Cu2InAlO4 (space group C2/m); DFT-PBEsol; lattice constant a: 11.52 Å; lattice constant b: 3.054 Å; lattice constant c: 5.426 Å; β of the conventional cell: 98.25 °
In3NP2(11-20) (space group P3m1), 3.9 Å slab; DFT (LDA); ionization potential: 5.64 eV